Computed values

Compound & Space group & Method & Formation energy [eV/atom] \\
\hline
AsBaPZn$_{2}$ & Pnma & r²SCAN & -0.85 \\
N$_{4}$NbSi$_{2}$ & P6$_{3}$/mmc & r²SCAN & -1.15 \\
Ba$_{3}$CaGeN$_{4}$ & P2$_{1}$/c & r²SCAN & -0.71 \\
N$_{4}$TaTbTi & P2$_{1}$/c & r²SCAN & -1.65 \\
AuLiSe$_{2}$ & C2/m & r2SCAN+rVV10 & -0.55 \\
Tm3Fe4Ge4 & Immm & r²SCAN & -0.53 \\
marokite (CaMn$_{2}$O$_{4}$) & - & r2SCAN+U & -2.47 \\
C$_{40}$F$_{37}$In$_{23}$ & P1 & r2SCAN+rVV10 & -1.38 \\
OS$_{3}$V$_{2}$ & P-6m2 & r2SCAN+rVV10 & -1.24 \\
NScZn & Pmma & r²SCAN & -1.43 \\
O$_{6}$SnTiY$_{2}$ & Ima2 & r2SCAN+rVV10 & -3.19 \\
Cs$_{4}$STe & P4/mmm & r²SCAN & -1.22 \\